When cubic Cu (100) covered by cubic Nb$_{3}$Te (100), fit 3 is calculated with r2SCAN+rVV10, the work of interfacial separation is 2.83 J/m^2, the shortest distance across the interface is 2.40 angstrom and the CPD is -0.868 eV.
When cubic BP (110) covered by hexagonal SrAgP (10$\bar{1}$0) is calculated with r2SCAN+rVV10, the work of interfacial separation is 0.825 J/m^2, the shortest distance across the interface is 2.40 angstrom and the interfacial dipole energy is -1.16 eV.
We ran r2SCAN+rVV10 on Fd-3m LuRh2(111) on P-3m1 PdTe2(0001) and found that its work of interfacial separation is 2.58 J/m^2, its shortest distance across the interface is 2.50 angstrom and its CPD is -1.03 eV.
When the tetragonal MgTa$_{2}$O$_{6}$ (100)/cubic CaO (100) heterojunction is calculated with r2SCAN+rVV10 with HSE06 band edges, the valence band lineup (MgTa$_{2}$O$_{6}$ measured from CaO) is -1.37 eV and the conduction band lineup (MgTa$_{2}$O$_{6}$ measured from CaO) is -2.24 eV.